DFT results

monoclinic RhTa₂S₆ in C2/m; r²SCAN+rVV10; Rh 4d projected DOS at the Fermi level (states/eV per Rh atom) 0.63; Ta 5d projected DOS at the Fermi level (states/eV per Ta atom) 0.15; S 3p projected DOS at the Fermi level (states/eV per S atom) 0.15
orthorhombic USe₂Br in Cmcm; r²SCAN+rVV10; U 6d projected DOS at the Fermi level (states/eV per U atom) 0.062; U 5f projected DOS at the Fermi level (states/eV per U atom) 0.89; Se 4p projected DOS at the Fermi level (states/eV per Se atom) 0.21; Br 4p projected DOS at the Fermi level (states/eV per Br atom) 0.041
RbAmTe4 in P4/nbm; r²SCAN+rVV10; Am 6d projected DOS at the Fermi level (states/eV per Am atom) 0.14; Am 5f projected DOS at the Fermi level (states/eV per Am atom) 1.43; Te 5s projected DOS at the Fermi level (states/eV per Te atom) 0.005; Te 5p projected DOS at the Fermi level (states/eV per Te atom) 0.30
cubic PtCo₄Ti in F-43m; DFT (r2SCAN); Ti 3d projected DOS at the Fermi level (states/eV per Ti atom) 1.05; Co 3d projected DOS at the Fermi level (states/eV per Co atom) 1.10; Pt 5d projected DOS at the Fermi level (states/eV per Pt atom) 0.57